Simulation summary

With r2SCAN+D4, we obtain for ScTe3 in P-3m1 a density of 5.67 g/cm³, an energy above competing phases of 108 meV/atom and a states at Fermi level of 0.04 per eV per atom. Calculations on tetragonal Na<sub>4</sub>Li<sub>11</sub>Sr<sub>8</sub>CuSi<sub>8</sub>O<sub>32</sub> in No. 82 with r2SCAN yield a density of 3.73 g/cm³, an energy above competing phases of 38 meV/atom and a cohesive energy of 5.41 eV/atom. Calculations on cubic SrB<sub>3</sub>C<sub>3</sub> in No. 223 with r2SCAN yield a density of 4.48 g/cm³, an energy above competing phases of 391 meV/atom, a cohesive energy of 6.14 eV/atom and a states at Fermi level of 0.13 per eV per atom. Calculations on tetragonal La<sub>3</sub>RuSbSiO<sub>2</sub>Br in No. 129 with r2SCAN yield a density of 6.57 g/cm³, an energy above competing phases of 19 meV/atom, a cohesive energy of 5.93 eV/atom and a states at Fermi level of 0.22 per eV per atom.